* rock-salt SnP (Fm-3m): r2SCAN transport spin polarization (negative if minority spins dominate) 0.00 %, ω_p,min over all directions 8.88 eV, highest Drude plasma frequency along any direction 8.88 eV, product of bulk resistivity and electron mean free path 9.2 10⁻¹⁶ Ω m², ρλ along the best axis 9.2 10⁻¹⁶ Ω m², worst-axis ρλ product 9.2 10⁻¹⁶ Ω m²
* (SF3)(BF4) (P-4), (001) surface: r2SCAN+rVV10 E_surf 0.1 J/m^2
* monoclinic Li2CaNb4O8 (P2/m), (001) slab: r2SCAN E_surf 1.1 J/m^2
* orthorhombic LiBa3Nb2O5(BO3)2F (Imm2): r2SCAN, of the electrons alone, at long wavelengths birefringence 0.099, n 1.946
* orthorhombic LuCuO3 (Pnma): r2SCAN+U bulk elastic modulus 196 GPa
* tetragonal SmNiBN (P4/nmm): phonons alone in r2SCAN, at 300 K electronic mean free path ℓ at room temperature calculated with r²SCAN 5.9 nm
* monoclinic Ti5C4H (C2/m): r2SCAN cell volume per atom 10 Å³ per atom
* rhombohedral AgBiTi2O6 (R3): HSE06 cell volume per atom 12 Å³ per atom